Computed values

LAK ΔSCF on r²SCAN geometries predicts that an O atom (neighbours Ga at 1.87 Å (which has 4 O), In at 2.07 Å (5 O), In at 2.14 Å (5 O); 2.31 Å from the defect) at an O vacancy holding one H (charge +1; as H on metal; the missing O was bonded to 2 In and 1 Ga; nearest metals Ga at 1.9 Å, In at 2.1 Å, In at 2.5 Å, Ga at 3.5 Å and In at 3.5 Å) in a-InGaZnO4 obtained at a quenching rate of 270 K ps⁻¹ (remark: not checked against measurements; a learned potential made the glass; without the cell's charged background, about 0.2 eV higher per unit of positive charge) has a core-electron binding energy shift ΔCEBE of O 1s from the O mean in the defect-free film of 0.56 eV.